Simulation summary

r2SCAN+rVV10 run on Ba3ThTl2Pb6 [P-3m1] finished: E_f = -0.51 eV per atom
r2SCAN+rVV10 run on WMoTeSe3 [Pmn21] finished: E_f = -0.55 eV per atom
r2SCAN run on PtSnO4 [P2/m] finished: E_f = -1.22 eV per atom
r2SCAN run on CuCo2O4 [I41/amd] finished: E_f = -1.19 eV per atom